DFT results

Within CHGNet 0.3.0 (machine-learned potential), TiRuPt2Si8 [Cmmm, #65] (P = 12 GPa) is found to have an average volume per atom of 14 Å³/atom.